DFT results

r2SCAN meta-GGA run on half-Heusler RhSbU finished: K_0 = 124 GPa